DFT results

Q: What does r²SCAN give for Ga6PNAs3Sb (Pm)?
A: The ΔEf is -0.3 eV/atom.

Task: estimate the r²SCAN result for neutral Ta on the Ru site (Ta_Ru) (next to 4 Nb, 6 Ru and 4 Ta) in ordered Ta0.4Nb0.6Ru (P2/m) (30-atom cell, from the pure elements).
Answer: E_f 1.6 eV

Task: estimate the DFT-LDA result for WHfTeS3 (Cm) (remark: doubtful: it includes the strain energy of another functional's geometry).
Answer: ΔEf -0.9 eV/atom

Task: estimate the DFT-LDA result for ordered WSe1.5Te0.5 (P3m1).
Answer: calculated max. energy gap near EF 0.458 eV and calculated E_gap (HOMO-LUMO) 0.458 eV

Q: What does r2SCAN+SOC give for Zr2PbC MAX phase(11-20) (6.7 Å film)?
A: The mean density of states in a window of roughly ±0.2 eV centred on EF is 0.637 states/eV per atom.

Task: estimate the r2SCAN+SOC result for Ta2RuN3(10-10) (P-62m) (4.4 Å film).
Answer: calculated energy gap 0.0 eV

Task: estimate the GGA-PBEsol result for neutral Ta on the Mo site (Ta_Mo) (site 5 of 5) in TaWMo14 (P4/mmm) (32-atom cell, from the pure elements).
Answer: E_f -0.4 eV

Q: What does HISS give for Ta2TiSiC4 (P3m1)?
A: The calculated energy gap is 0.0 eV.

Q: What does r2SCAN-L give for a neutral In-site vacancy (V_In) (site 1 of 2) in In2GaN3 (R3) (24-atom cell)?
A: The total spin moment per cell is 3 μ_B and the maximum atom-resolved spin moment is 0.512 μ_B.

Q: What does r2SCAN+D3(BJ) give for ordered InSbSe0.25S0.75 (Cm)?
A: The hole eff. mass (directional harmonic avg.) is 0.926 m_0 and the InSbSe–InSbS mixing energy (Pm endmembers as reference) is -1.169 meV atom⁻¹.

Q: What does r²SCAN give for a neutral Y vacancy (14-fold site) in Y4O (Pm-3m) (35-atom cell, Y-rich)?
A: The E_f is 1.6 eV.

Q: What does r²SCAN give for the (100) surface of ScGeTaO6 (P42nm) (4.6 Å film)?
A: The E_surf is 1.1 J/m^2.

Task: estimate the GGA-PBEsol result for Ti5Nb3C4 (Cm).
Answer: mean density of states in a window of roughly ±0.4 eV centred on EF 0.657 states/eV per atom

Task: estimate the r2SCAN-L result for RhFeNi2O6 (R3) (remark: doubtful: the moment doesn't fit the electron count, so bands are partly filled on this k-mesh).
Answer: calculated E_gap (HOMO-LUMO) 0.000 eV

Task: estimate the SevenNet-l3i5 (machine-learned potential) result for a substitutional O impurity at the N site (O_N) in SrIrBN (P4/nmm) (1 in 8).
Answer: substitution energy -3.3 eV

Task: estimate the HSE06+D3 result for Y2CI2 (P-3m1).
Answer: V/N 27 Å³ per atom